Calculated properties

* reaction Ir(MeCp)(cod)* → Ir(cyclo[CCH2CH2CHCHCH2CH2CH])(MeCp)* + H* on Ir(111) precovered with 3.7 N per nm², 1.61 nm² cell, cod: 1,5-cyclooctadiene: harmonic transition-state theory on RPBE//rev-vdW-DF2 (remark: an adsorbate's ring lies on the surface, and has nearly left its metal) log10 of the reverse reaction rate per site in s⁻¹ at unit coverages and 300 °C 5.5
* gaseous NiCp, name: (cyclopentadienyl)nickel: binary-encounter-Bethe (BEB) theory on G0W0 levels//ωB97X-D3(BJ) (remark: not checked against measurements) electron-impact total ionization cross section (TICS) at 8 eV 0.160 Å², electron-impact total ionization cross section (TICS) at 10 eV 0.840 Å², electron-impact total ionization cross section (TICS) at 12 eV 1.67 Å², electron-impact total ionization cross section (TICS) at 15 eV 3.40 Å², electron-impact total ionization cross section (TICS) at 20 eV 6.53 Å², electron-impact total ionization cross section (TICS) at 30 eV 11.2 Å²
* gaseous P(CF3)2, name: bis(trifluoromethyl)phosphorus: G0W0@ωB97X-D3(BJ)//ωB97X-D3(BJ) (remark: not checked against measurements) ionization energy of occupied level 1, counted from the highest, degenerate levels grouped 10.9 eV, ionization energy of occupied level 2, counted from the highest, degenerate levels grouped 12.0 eV, ionization energy of occupied level 3, counted from the highest, degenerate levels grouped 12.4 eV, ionization energy of occupied level 4, counted from the highest, degenerate levels grouped 13.4 eV, ionization energy of occupied level 5, counted from the highest, degenerate levels grouped 15.7 eV, ionization energy of occupied level 6, counted from the highest, degenerate levels grouped 16.1 eV
* hydroxylated rutile SnO2(110), with 4.7 terminal OH and 4.7 bridging OH per nm², reaction O-H* + O-Sn(OMe)3* → (O)2Sn(OMe)2* + MeOH (later ligand exchange; following O-H* + Sn(OMe)4 → O-Sn(OMe)3* + MeOH; the grafted Sn is bonded to one O and one OH of the surface), 1.29 nm² cell: RPBE//r2SCAN+rVV10 (remark: r2SCAN+rVV10 missed its lab check on barriers; a lower path may exist; sensitive to the slab's thickness; the starting surface has a lower form) barrier height 0.56 eV, barrier for the back reaction of the adsorbed products 0.28 eV, overall reaction barrier, maximum energy rise from any state to a subsequent state, including product desorption 0.56 eV